DFT results

Calculations on orthorhombic ZrTaIrSi$_2$ (F222) with PBEsol yield a DOS within ~0.4 eV of E$_F$ of 0.852 states/eV per atom and a maximum zone-centre phonon frequency ω$_{max}$ of the modelled cell of 545.7 cm⁻¹.

With PBEsol, we obtain for monoclinic RhCu$_5$ (P2/m) a DOS within ~0.4 eV of E$_F$ of 0.583 states/eV per atom.

With SOGGA, we obtain for AlIn3Se4 (Pm-3m) a DOS within ~0.4 eV of E$_F$ of 0.461 states/eV per atom and a maximum zone-centre phonon frequency ω$_{max}$ of the modelled cell of 159.0 cm⁻¹.

Calculations on Ru2IrZn6Pd3 (Cmmm) with PBEsol yield a DOS within ~0.4 eV of E$_F$ of 0.686 states/eV per atom and a maximum zone-centre phonon frequency ω$_{max}$ of the modelled cell of 241.8 cm⁻¹.

Calculations on tetragonal Hg$_5$AuCu$_2$ (I4/mmm) with r2SCAN yield a DOS within ~0.4 eV of E$_F$ of 0.315 states/eV per atom and a maximum zone-centre phonon frequency ω$_{max}$ of the modelled cell of 142.3 cm⁻¹.

Calculations on trigonal CoIr$_5$Ni$_3$ (P31m) with PBEsol yield a DOS within ~0.4 eV of E$_F$ of 1.397 states/eV per atom, a spin polarisation near the Fermi level of -9.94 %, a Hill shear modulus of 168.1 GPa, an E$_{Hill}$ of 425.9 GPa, a maximum zone-centre phonon frequency ω$_{max}$ of the modelled cell of 267.6 cm⁻¹ and a largest on-site spin moment of 0.780 Bohr magnetons.

With r2SCAN-L, we obtain for orthorhombic HfTi$_2$CN (Imm2) a DOS within ~0.4 eV of E$_F$ of 0.428 states/eV per atom and a ΔE$_{mix}$ vs. Immm HfTi$_2$N$_2$ and Immm HfTi$_2$C$_2$ of -24.08 meV atom⁻¹.

Calculations on NbW2MoSi8 (Cmmm) with PBEsol yield a DOS within ~0.4 eV of E$_F$ of 0.218 states/eV per atom, a Hill shear modulus of 174.4 GPa, an E$_{Hill}$ of 412.2 GPa, a Poisson's ratio (Voigt–Reuss–Hill average) of 0.182, a polycrystalline P-wave velocity of 7.508 km/s and a shear sound speed (polycrystalline) of 4.682 km/s.

With PBEsol, we obtain for rhombohedral In$_3$Sn$_2$GeSb$_3$ (R3) a DOS within ~0.4 eV of E$_F$ of 0.386 states/eV per atom, a Hill shear modulus of 18.68 GPa, an E$_{Hill}$ of 49.09 GPa, a maximum zone-centre phonon frequency ω$_{max}$ of the modelled cell of 147.1 cm⁻¹, a ΔE$_{mix}$ vs. P3m1 InSnSb and P3m1 InGeSb of 6.536 meV atom⁻¹ and a Poisson's ratio (Voigt–Reuss–Hill average) of 0.314.

With optB86b-vdW, we obtain for AlB2-type HfB$_2$ (P6/mmm) a DOS within ~0.4 eV of E$_F$ of 0.098 states/eV per atom, a directionally averaged bare plasma frequency of 4.729 eV, an unscreened plasma energy in the basal plane of 4.793 eV, a ħω_p,c of 4.598 eV, a product of resistivity and electron mean free path, averaged over directions of 21.50 10⁻¹⁶ Ω m² and a basal-plane ρλ of 21.00 10⁻¹⁶ Ω m².

With r2SCAN+D4+SOC, we obtain for orthorhombic Ga$_3$NSb$_2$ (F222) a DOS within ~0.4 eV of E$_F$ of 0.204 states/eV per atom.

With LAK, we obtain for tetragonal BaCuGe$_3$ (I4mm) a DOS within ~0.4 eV of E$_F$ of 0.219 states/eV per atom.

Calculations on monoclinic WAuSe$_4$ (P2/m) with PBEsol yield a DOS within ~0.4 eV of E$_F$ of 0.425 states/eV per atom, a Hill shear modulus of 23.52 GPa, an E$_{Hill}$ of 57.31 GPa, a maximum zone-centre phonon frequency ω$_{max}$ of the modelled cell of 234.6 cm⁻¹, a Poisson's ratio (Voigt–Reuss–Hill average) of 0.219 and a polycrystalline P-wave velocity of 2.758 km/s.

Calculations on orthorhombic Mg$_6$La$_4$CuAg (Fmm2) with r2SCAN yield a DOS within ~0.4 eV of E$_F$ of 0.784 states/eV per atom, a maximum zone-centre phonon frequency ω$_{max}$ of the modelled cell of 260.2 cm⁻¹ and a ΔE$_{mix}$ vs. Pmm2 Mg$_3$La$_2$Ag and Pmm2 Mg$_3$La$_2$Cu of 2.046 meV atom⁻¹.

With OFR2, we obtain for In3SbTe2 (C2/m) a DOS within ~0.4 eV of E$_F$ of 0.310 states/eV per atom.

Calculations on tetragonal CaY$_2$Cu$_2$Au (I4mm) (lattice fixed to that of CaY$_2$Pt$_2$Au) with PBEsol yield a DOS within ~0.4 eV of E$_F$ of 0.641 states/eV per atom.